Computed values

Task: estimate the TPSS result for InCs₂Cl₅ (P4/mmm, no. 123).
Answer: electron effective mass 0.70 mₑ

Q: What does PBEsol give for BiIn₃Ag₁₂ (Im3̄m, no. 229) (-1.2% uniaxial strain parallel to [001]) (remark: doubtful: the k-mesh, or the interpolation on it, may be too coarse)?
A: The electronic density of states near the Fermi level (within about 0.4 eV) is 0.300 states/eV per atom.

Task: estimate the EV93 result for BiNa₆K₆As₃ (Cm, no. 8) (remark: doubtful).
Answer: harmonic mean of the directional hole effective masses 0.342 mₑ

Task: estimate the EAM (force field) result for MoNi7 (P-6m2).
Answer: lowest Γ-point phonon frequency excluding acoustic modes (imaginary reported as negative) 82.13 cm⁻¹